Calculated properties

formula; system; method; remark; result
reaction Al(Me-amd)I* → AlI* + Me-amd* on Al/Cu-terminated η2-CuAl(001) (axes b < c < a); Me-amd: N,N'-dimethylacetamidinate; rev-vdW-DF2; the saddle has no imaginary mode on a rigid slab; "d(Al–N) at the transition state for the bond being cleaved 3.18 Å; q_ads(TS), net Bader charge -0.75 e; zero-point energy correction to the forward activation energy 0.01 eV"
decomposition of adsorbed Al(N(CH3)2)3Cl to adsorbed Al(N(CH3)2)2Cl and adsorbed N(CH3)2 on RuAl(110) terminated by both Al and Ru; -; rev-vdW-DF2; -; "d(Al–N) at the transition state for the bond being cleaved 2.59 Å; imaginary frequency of the transition state (magnitude, rigid slab) 74 cm⁻¹; q_ads(TS), net Bader charge -0.48 e; zero-point energy correction to the forward activation energy -0.03 eV"
surface reaction Al(N(CH3)2)2Cl(ads) → Al(N(CH3)2)Cl(ads) + N(CH3)2(ads) on Ni2Al3(10-11) with Al termination; -; rev-vdW-DF2; -; "d(Al–N) at the transition state for the bond being cleaved 3.02 Å; imaginary frequency of the transition state (magnitude, rigid slab) 106 cm⁻¹; q_ads(TS), net Bader charge -1.42 e; zero-point energy correction to the forward activation energy -0.07 eV"